Computed values

formula, space group, system, theory, energy relative to the Cm order with 50% unlike pairs [meV/atom]
AsIn3P2, Cm, Cm order with 39% unlike pairs, GFN1-xTB (tight binding), 3.239
S3Se5W4, Cm, Cm order with 45% unlike pairs, PBE+D3(BJ), 1.213
MgO3Zn2, Cm, Cm order with 44% unlike pairs, rigid-ion Morse (force field), 0.538